First-principles data

Sc6Ir5Zn (Immm); r2SCAN meta-GGA; E_f: -1.01 eV atom⁻¹
HfVO4 (P2/c); r2SCAN+U; electron effective mass m*: 5.60 m₀
RbBi(SeO4)2 (R-3); r2SCAN meta-GGA; size of the Bi NMR quadrupolar coupling C_Q: 33.7 MHz; maximum bismuth nuclear quadrupole resonance (NQR) frequency: 5.62 MHz; selenium electric field gradient (V_zz): -6.80 ×10²¹ V/m²; selenium electric field gradient (EFG) asymmetry parameter: 0.00
Ba2As2TeO9 (P-1); r2SCAN meta-GGA; effective mass of electrons at an angle of 3° to [1−10]: 0.95 m₀; effective mass of electrons at an angle of 5° to [110]: 2.6 m₀; electron m* at 5° relative to the a–b plane normal: 36 m₀
In15Bi4Sb (P4/mmm); r2SCAN+rVV10; reflectance at 450 nm: 78 %; reflectance at 550 nm: 79 %; reflectance at 633 nm: 83 %; reflectance at 650 nm: 83 %
I (Immm); r2SCAN+rVV10 (remark: metallic, and in good metals electrons carry most of the heat); K/μ: 1.76; P-wave velocity V_P: 2.66 km/s; transverse elastic wave velocity v_t: 1.51 km/s; mean acoustic wave velocity: 1.68 km/s; Debye temp.: 146 K; minimum phonon thermal conductivity: 0.27 W/mK [experiment: I (Cmce): Debye temperature = 105 K (calorimetric, at T about half the Debye temperature)]
SnS2O6F2 (P2_1/c); r2SCAN+rVV10 shifted to the HSE06 gap; static index of refraction (electronic only): 1.69; high-frequency dielectric constant: 2.85; real part of the complex refractive index at 589 nm: 1.71; birefringence in the long-wavelength limit: 0.041; birefringence Δn at 589 nm: 0.044; Abbe's number: 40
ordered K0.25Na0.75PaO3 (Im-3); r2SCAN + spin-orbit coupling; valence-band spin splitting: 0.00 meV; coefficient α of the SOC-induced valence-band spin splitting: 0.00 eV Å; conduction-band spin splitting: 0.00 meV; spin-splitting strength α in the conduction band: 0.00 eV Å
HfTiMoRh (F-43m); r2SCAN meta-GGA; average atomic basin volume of hafnium from Bader analysis: 13.4 Å³; average atomic basin volume of titanium from Bader analysis: 10.1 Å³; average atomic basin volume of molybdenum from Bader analysis: 20.0 Å³; average atomic basin volume of rhodium from Bader analysis: 21.3 Å³
K2CoSiO4 (Pca2_1); r2SCAN+U; density of states effective mass for electrons: 0.56 m₀; N_C (300 K): 1e+19 cm⁻³; energy separation to the next conduction band of the same spin: 0.18 eV; effective mass of holes: 30 m₀; effective hole mass for density of states calculations: 16 m₀; 300 K effective density of valence-band states N_V: 1.7e+21 cm⁻³
TlBr2F (C2/m); r2SCAN+rVV10 shifted to the HSE06 gap; calculated offset of the absorption onset above the band gap: 0.22 eV; direct absorption onset at α = 10 μm⁻¹: 3.30 eV; α_direct at λ = 589 nm: 0.00 per μm; theoretical maximum power conversion efficiency of a 0.5 μm thick solar cell from direct absorption: 6.7 %
Pd3CuSb8 (R-3); r2SCAN meta-GGA; average imaginary part of the interband relative permittivity (800–2500 nm): 45
MgCoGa4 (Pmma); r2SCAN meta-GGA; average atomic basin volume of magnesium from Bader analysis: 6.8 Å³; average atomic basin volume of cobalt from Bader analysis: 15.0 Å³; average atomic basin volume of gallium from Bader analysis: 18.2 Å³
TlBiCdBr6 (P-31c); r2SCAN+rVV10; n(Tl 6s) per atom summed over filled states: 2.0; centroid of the occupied Tl 6s PDOS (E_VBM = 0): -3.34 eV; n(Tl 6p) per atom summed over filled states: 0.8; n(Bi 6s) per atom summed over filled states: 2.0; centroid of the occupied Bi 6s PDOS (E_VBM = 0): -9.63 eV; n(Bi 6p) per atom summed over filled states: 2.0
Mg6Ni2Ga (Immm); r2SCAN meta-GGA; Drude plasma frequency: 4.16 eV; rms electron group velocity at E_F: 5.23 ×10⁵ m/s; ρ_0λ product: 16.2 ×10⁻¹⁶ Ω m²; lowest Drude plasma frequency: 3.71 eV; ħω_p (max): 4.47 eV; product of resistivity and electron mean free path along the most favourable axis: 14.4 ×10⁻¹⁶ Ω m²
PuSi2 (I41/amd); r2SCAN meta-GGA; bulk modulus: 97 GPa